Within r2SCAN, an O atom (bonded to 4 Zn; 3.88 Å from the defect) at interstitial H (charge -1; as a hydroxyl; nearest metals Zn at 2.3 Å, Zn at 2.3 Å, In at 2.5 Å, Zn at 2.6 Å and Zn at 2.6 Å) in amorphous In-Zn oxide (In:Zn = 1:5) (remark: such values missed their lab check; a learned potential made the glass; it may ionize in a larger cell; metals trap two of the electrons, and in HSE06 such forms are almost never as stable as charge +1; includes a lasting rearrangement of the glass) is found to have a C_Q (e²qQ/h) of ¹⁷O of 2.85 MHz and an EFG asymmetry parameter η of 0.41.
An O atom (bonded to 1 Ga and 2 Zn; 2.74 Å from the defect) at an O vacancy holding one H (charge +1; as H on metal; the missing O was bonded to 2 Ga and 1 Zn; nearest metals Ga at 1.8 Å, Ga at 2.0 Å, Zn at 2.7 Å, Zn at 2.9 Å and Zn at 3.2 Å) in a-InGaZnO<sub>4</sub> (cooling rate 3 K/ps) was studied in HSE06 on r2SCAN geometries (remark: such values missed their lab check; a learned potential made the glass), where its C_Q (e²qQ/h) of ¹⁷O equals 5.52 MHz.